Stillinger-Weber (force field) run on Cd8S6SeTe [R3m], +2% uniaxial strain along [0001] finished: elastic strain energy = 3.177 meV atom⁻¹, axial stress under uniaxial loading (tensile positive) = 1.945 GPa
DFT-r2SCAN run on GeSi2 [P-3m1, trigonal], +3% (0001) biaxial strain finished: elastic strain energy = 23.73 meV atom⁻¹, mean in-plane stress σ∥ (positive = tensile) = 5.820 GPa
AM05 run on ordered Mg0.5Cd0.5Te [P-4m2, tetragonal], +1.2% (001) biaxial strain finished: elastic strain energy = 1.121 meV atom⁻¹, mean in-plane stress σ∥ (positive = tensile) = 0.448 GPa
PET-OMat-S (machine-learned potential) run on body-centered cubic molybdenum, +0.5% uniaxial strain parallel to [110] finished: elastic strain energy = 0.313 meV atom⁻¹, axial stress under uniaxial loading (tensile positive) = 1.301 GPa